Calculated properties

| Compound | Space group | System | Theory | Remark | Result |
|---|---|---|---|---|---|
| Al2O3 film on the Ga-terminated GaAs(001) substrate | - | O atom (bonded to 1 Al at 1.81 Å and 2 Ga at 1.91 Å; 1.9 Å from the defect's centre; 0.3 Å into the amorphous Al2O3 from the interface) at a Ga dangling bond (backed by two As and one O) (charge 0; spin moment 1 μB; 0.5 Å into the GaAs from the interface) in a stack | r²SCAN ΔSCF on HSE06 geometries | atoms' shifts narrowly missed their lab check; one small model of the interface; the mean of any spin-split line | O 1s core-level shift with respect to the mean binding energy in the interior of a-Al2O3 without the defect -1.26 eV |
| bare α-quartz SiO2(0001), closed by siloxane bridges | - | etch step (*O)3SiF + HF(g) + NH3(g) → (*O)2SiF2 + *OH + NH3(g) (HF breaking the Si-O back bond, with NH3 as the proton's relay; once the site has reacted with 1 HF), 1.44 nm² cell | r²SCAN+rVV10 | not checked against measurements | coadsorption energy E_coads of both reactant molecules (negative = bound) -1.06 eV; relative energy of the separated products (separated reactants = 0) -0.32 eV; reaction energy from separated reactants to separated products at the most favorable site found -0.41 eV; final-state energy relative to the separated reactants (products still adsorbed) -0.92 eV; desorption energy of the gas-phase product 0.60 eV |
| Ir(acac)(CO)2 adsorbed on Ir(211) precovered with 6.6 CH3 per nm² | - | 1.82 nm² cell, acac: acetylacetonate | r²SCAN+rVV10//rev-vdW-DF2 | the same calculation in rev-vdW-DF2 missed its lab check on clean surfaces | surface binding energy of the adsorbate, Eb (negative if bound) -2.19 eV; ΔΔE_ads vs. clean surface (positive = weaker binding) 2.91 eV |
| nitrided SiO2 on (001) silicon | - | O atom (bonded to 2 Si at 1.64 to 1.65 Å with an angle of 127°; 2.8 Å from the defect's centre; 1.9 Å into the amorphous SiO2 from the interface) at a Si dangling bond (backed by three Si) with added OH (charge 0; 0.1 Å into the Si from the interface) in a stack | HSE06 ΔSCF | atoms' shifts narrowly missed their lab check; one small model of the interface | O 1s core-level shift with respect to the mean binding energy in the interior of a-SiO2 without the defect 0.15 eV |
| decomposition of Ni(CH2CHCH2)2* to Ni(CH2CHCH2)(CH2CHCH)* + H* over Ni/Si-terminated NiSi(111) in the presence of preadsorbed atomic iodine (5.2 atoms/nm²) | - | in-plane cell area 1.16 nm² | harmonic transition-state theory on rev-vdW-DF2 | this method missed its lab check on clean surfaces' barriers; the layer rearranges into a higher form than its reference, and a lower one may exist; may be too fast, as any rise to the separated fragments isn't counted | base-10 logarithm of the forward reaction rate constant in s⁻¹ at 200 °C 4.3; base-10 logarithm of the forward reaction rate constant in s⁻¹ at 300 °C 5.9; base-10 logarithm of the forward reaction rate constant in s⁻¹ at 400 °C 7.1; log10 of the reactive sticking coefficient at 300 °C, neglecting site blocking by the layer -6.0 |
| GeO2 (amorphous) | - | one He atom | transition-state theory on r²SCAN on r²SCAN+rVV10 geometries | not checked against measurements; a learned potential made the glass; uncertain by an order of magnitude or more; a real film may be far more permeable | log10 of the permeation coefficient in mol/(m·s·Pa) (low-pressure limit, 25 °C, median of 5 cells) -17.1; log10 of the permeation coefficient in mol/(m·s·Pa) (low-pressure limit, 200 °C, median of 5 cells) -15.6; log10 of the permeation coefficient in mol/(m·s·Pa) (low-pressure limit, 400 °C, median of 5 cells) -14.8 |
| Na_Ti in a-TiB2 | - | average over sites | r²SCAN | not checked against measurements; a learned potential made the glass; sites were chosen for an easy hop of the host's atom | energy gained on bringing a Ti vacancy from far away to a neighbouring site 0.22 eV |
| the aqueous cleavage of the Ge-Ge bond of Ge(OH)-Ge at a corner of a ten-atom cage cut from germanium and capped with H, as on a (111) face (a cluster model of germanium) by HF2⁻ | - | 3 further explicit waters, etchant at 1 mol/L, an alternative to the lowest path found, associative path | LC-ωPBE-D3(BJ)/SMD//B3LYP-D4 | this method missed its lab check; rough, as a constrained structure stands in for a saddle; ωB97M-V's barriers for Ge and SiGe are far above those from measured etch rates | effective activation Gibbs energy at 25 °C (maximum rise above the lowest preceding minimum, reactants included) 158.2 kJ mol⁻¹ |
| subsurface interstitial C under the W(100) surface | - | 1.2 C atoms/nm², most stable site 2.15 to 4.3 Å deep | rev-vdW-DF2 | - | ν_min(C) (lowest of 3 modes, fixed host) 553 cm⁻¹; intermediate frequency among the three frozen-host vibrational modes of the carbon atom 556 cm⁻¹; highest of the three vibrational frequencies of C (host atoms fixed) 980 cm⁻¹ |
| amorphous In-Ga-Zn oxide (In:Ga:Zn = 1:1:2) | - | In atom (neighbours O at 2.14, 2.16, 2.19, 2.24 and 2.46 Å; H at 1.87 Å; nearest metal Zn at 2.97 Å; 1.87 Å from the defect) at an O vacancy holding one H (charge 0; as H on metal; the missing O was bonded to 3 In and 1 Zn; nearest metals Zn at 1.9 Å, In at 2.0 Å, In at 2.3 Å, In at 2.6 Å and Zn at 3.7 Å) | r²SCAN | a learned potential made the glass; it may ionize in a larger cell; this form is never the stable one in HSE06 | integrated s spin density within the atom's PAW sphere 0.033 electrons; on-site p spin magnetisation within the PAW radius 0.027 electrons; spin-up minus spin-down d occupation in the atom's PAW sphere 0.006 electrons |
| the gas-phase ligand exchange ScBr3 + SiH2I2 → ScBr2I + SiH2BrI | - | - | PW6B95-D3(BJ)//ωB97X-D3(BJ) | not checked against measurements | enthalpy change of the reaction at 298 K 2.6 kJ mol⁻¹ |
| SiH2Cl2 adsorbed on Si-terminated MnP-type RhSi(011) (axes b < a < c) precovered with 4.4 PF3 per nm² | - | in-plane cell area 1.58 nm² | optB88-vdW//rev-vdW-DF2 | the same calculation in rev-vdW-DF2 missed its lab check on clean surfaces; an adsorbed state may be short-lived | ΔΔE_ads vs. clean surface (positive = weaker binding) 0.08 eV |
| polar o-HfO2 co-doped with cation-site V (12.5%) and anion-site N (6.25%) | - | relaxed lattice parameters and positions (zero stress), one Hf28V4O60N4 SQS, no configurational averaging | HSE | not checked against measurements | orientationally averaged ε∞ 4.65 |
| WSi2 (tungsten disilicide) | I4/mmm, tetragonal | Ir_Si, chemical-potential range limited by precipitation of the pure elements or by vacancies forming spontaneously, without other compounds as competing phases | RPBE on r²SCAN geometries | not checked against measurements; may not be converged with the cell's size | Ir impurity formation energy in the W-rich limit, referenced to bulk Ir 1.92 eV; Ir impurity formation energy in the Si-rich limit, referenced to bulk Ir 2.38 eV |
| β-silicon nitride | - | Nb_Si, charge 0, spin 1/2, about Cs symmetry, nucleus: N with 2 Si at 1.69 to 1.70 Å and 1 Nb at 1.95 Å, 1.95 Å from the atom with the most spin | HSE | - | ¹⁴N isotropic hyperfine coupling constant -4.67 MHz; ¹⁴N dipolar HFCC A_dip (A∥ = A_iso + 2A_dip) 1.25 MHz; ¹⁴N quadrupole coupling constant e²qQ/h 0.98 MHz; asymmetry parameter η 0.50; site spin magnetisation (Voronoi-cell integration) 0.029 electrons; PAW-sphere s spin population of the atom -0.002 electrons |
| HfZrO4 (HZO) | Pc, monoclinic | N_i, spin magnetic moments of 0 and 1 μB in charge states +1 and 0, respectively | HSE | - | mass-weighted displacement ΔQ between charge states +1 and 0 4.91 amu^½ Å; maximum atomic displacement between charge states +1 and 0 0.65 Å |